With ωB97X-D3(BJ), we obtain for the gas-phase reaction Cu(iPr-amd) + Cl → Cu(CH3CH(CH3)NC(CH2)NCH(CH3)CH3) + HCl (iPr-amd: N,N'-diisopropylacetamidinate) a partial atomic charge (Hirshfeld) on Cu in product 1 of 0.37 e, a length of the new chlorine–hydrogen bond in the second reaction product of 1.28 Å, a Mayer bond order of the second product's new chlorine–hydrogen bond of 0.99 and a Cl Hirshfeld charge (product 2) of -0.13 e. With ωB97X-D3(BJ), we obtain for the gas-phase abstraction Cu(CH3NC(CH3)NCH3) + OH → Cu(CH3NC(CH2)NCH3) + H2O (Me-amd: N,N'-dimethylacetamidinate) a partial atomic charge (Hirshfeld) on Cu in product 1 of 0.38 e, a length of the new oxygen–hydrogen bond in the second reaction product of 0.96 Å, a Mayer bond order of the second product's new oxygen–hydrogen bond of 1.00 and an O Hirshfeld charge (product 2) of -0.33 e.